DFT results

Compound, Space group, Case, Theory, Remark, Result
Cu, Fm-3m, (111) surface, "PET-MAD, on structures that it relaxed and DFT didn't", on (111), "barrier to splitting gaseous H2 by a learned potential, which relaxed the structures 0.30 eV; transition-state energy for splitting H2 by a learned potential, which relaxed the structures 0.30 eV; energy of H2's fragments side by side by a learned potential, which relaxed the structures -0.36 eV"
tantalum ruthenium silicide (TaRu16Si15), Fm-3m, (110) surface, "PET-MAD, on structures that it relaxed and DFT didn't", "on the RuSi side of (110), with the saddle 0.39 eV below the gas", "barrier to splitting gaseous H2 by a learned potential, which relaxed the structures 0.00 eV"